DFT results

DD-RSH-CAM gives a Ga_Ge center in α-GeSe (Pnma) a distance between Ga and its nearest neighbor Se in the +1 charge state of 2.35 Å, an off-center distance of the Ga dopant, charge state +1 of 0.90 Å, a distance between Ga and its nearest neighbor Se in the 0 charge state of 2.54 Å, an off-center distance of the Ga dopant, charge state 0 of 0.15 Å, a distance between Ga and its nearest neighbor Se in the -1 charge state of 2.69 Å and an off-center distance of the Ga dopant, charge state -1 of 0.34 Å.